1. zinc-blende SiGe, silicon-site palladium (PdSi), an ordered alloy, charge -1, spin 1/2, about C1 symmetry, nucleus: Ge with 3 Si at 2.38 to 2.41 Å and 1 Pd at 2.42 Å, 2.42 Å from the atom with the most spin: DD-PBE0 on HSE06 geometries (remark: not the lowest state that a search found; the ground state is unsure; sensitive to the k-mesh; rough, as it's sensitive to the k-mesh; the isotropic part lacks core polarization) a_iso(⁷³Ge) -86.6 MHz, anisotropic ⁷³Ge hyperfine coupling constant b (A∥ = a + 2b) -8.72 MHz
2. diamond-cubic germanium (#227), nitrogen–silicon defect pair (NGe–SiGe), at the measured lattice, charge 0, spin 1/2, about Cs symmetry, nucleus: Ge with 3 Ge at 2.44 to 2.45 Å, with the most spin: DD-PBE0 on HSE06 geometries (remark: the isotropic part lacks core polarization) a_iso(⁷³Ge) -120 MHz, anisotropic ⁷³Ge hyperfine coupling constant b (A∥ = a + 2b) -19.3 MHz
3. α-quartz GeO2 (P3121), Al on Ge's site next to Si on Ge's site, charge 0, spin 1/2, about C1 symmetry, nucleus: Ge with 4 O at 1.72 to 1.75 Å, 3.96 Å from the atom with the most spin: HSE06 (remark: HSE06, which gave the structure, may spread the hole too far; the isotropic part lacks core polarization) a_iso(⁷³Ge) 3.67 MHz, anisotropic ⁷³Ge hyperfine coupling constant b (A∥ = a + 2b) -0.11 MHz